Calculated properties

[HSE06@PBE] orthorhombic NaO4Cl(001), 14.2 Å thin film: calculated energy gap = 7.57 eV